Computed values

Calculations on aluminum-doped HfO2 in the polar Pca2_1 phase, Al on 6.25% of cation sites with compensating V_O on 1.56% of O sites (lattice-matched to the polar phase's (111) plane under +3% biaxial strain, own minimum-energy orientation, cation disorder from a single Hf30Al2O63 SQS) with PBEsol (remark: not checked against measurements; the best-oriented polar phase is strongly distorted) yield a shortest edge of the pseudocubic cell of 5.064 Å, a middle edge of the pseudocubic cell of 5.107 Å and a longest edge of the pseudocubic cell of 5.217 Å. Calculations on the P21/c phase of HfO2 (epitaxial constraint: polar phase (101), biaxial strain -1%, orientation chosen by lowest energy for this phase) with LDA (remark: not checked against measurements; the monoclinic phase is strongly distorted) yield a shortest edge of the pseudocubic cell of 4.928 Å, a middle edge of the pseudocubic cell of 5.121 Å and a longest edge of the pseudocubic cell of 5.421 Å. Calculations on polar o-HfO2 with 6.25% of the cations replaced by Ce (lattice-matched to the polar phase's (111) plane under +1% biaxial strain, own minimum-energy orientation, cation disorder from a single Hf30Ce2O64 SQS) with r2SCAN+rVV10 (remark: not checked against measurements) yield a shortest edge of the pseudocubic cell of 5.071 Å, a middle edge of the pseudocubic cell of 5.092 Å and a longest edge of the pseudocubic cell of 5.273 Å. With r2SCAN+rVV10, we obtain for monoclinic (P21/c) HfO2 with La on 12.5% of the cation sites and W on 6.25% of the cation sites (stress-free, one quasi-random Hf26La4W2O64 cell) (remark: not checked against measurements; the monoclinic phase is strongly distorted) a shortest edge of the pseudocubic cell of 5.129 Å, a middle edge of the pseudocubic cell of 5.196 Å and a longest edge of the pseudocubic cell of 5.467 Å. Calculations on tetragonal (P42/nmc) ZrO2 with La on 6.25% of the cation sites, Si on 3.12% of the cation sites and compensating vacancies on 1.56% of the O sites (stress-free, one quasi-random Zr29La2SiO63 cell) with r²SCAN (remark: not checked against measurements) yield a shortest edge of the pseudocubic cell of 5.130 Å, a middle edge of the pseudocubic cell of 5.130 Å and a longest edge of the pseudocubic cell of 5.218 Å. Calculations on vacancy-compensated B-doped ZrO2 in the antipolar Pbca structure, 12.5% B on cation sites, 3.12% V_O on O sites (0 GPa, Zr28B4O62 quasirandom supercell, single configuration) with r2SCAN+rVV10 (remark: not checked against measurements) yield a shortest edge of the pseudocubic cell of 5.039 Å, a middle edge of the pseudocubic cell of 5.107 Å and a longest edge of the pseudocubic cell of 5.222 Å. With PBEsol, we obtain for antipolar orthorhombic (Pbca) Hf0.5Zr0.5O2 with Si on 6.25% of the cation sites (clamped to the polar phase's (111) plane at 0% biaxial strain, in its own lowest orientation, one quasi-random Hf15Zr15Si2O64 cell) (remark: not checked against measurements) a shortest edge of the pseudocubic cell of 5.008 Å, a middle edge of the pseudocubic cell of 5.048 Å and a longest edge of the pseudocubic cell of 5.217 Å. Calculations on Mg-doped tetragonal (P42/nmc) ZrO2 with Mg on 3.12% of cation sites and compensating vacancies on 1.56% of O sites (lattice-matched to the polar phase's (111) plane under -1% biaxial strain, own minimum-energy orientation, cation disorder from a single Zr31MgO63 SQS) with r²SCAN (remark: not checked against measurements) yield a shortest edge of the pseudocubic cell of 5.083 Å, a middle edge of the pseudocubic cell of 5.085 Å and a longest edge of the pseudocubic cell of 5.213 Å.